We ran DFT-r2SCAN on InLi2AsS4 [Imma] and found that its ΔE(VB1–VB2) is 0.09 eV.